Computed values

amorphous SiO2 with 4.1 OH per nm², reaction O-H* + CCTBA → O-Co2(CO)6(C6H10·H)* (CCTBA = dicobalt hexacarbonyl tert-butylacetylene), 1.45 nm² cell
functional: HSE06-D3(BJ)//r2SCAN+rVV10
remark: r2SCAN+rVV10 missed its lab check on barriers; one patch of a glass that a learned potential made; the adsorbed and transition states count from slightly different forms of the surface; the reference surface relaxed to a lower form; the slab has a lower form
activation energy Ea referenced to the adsorbed state: 1.33 eV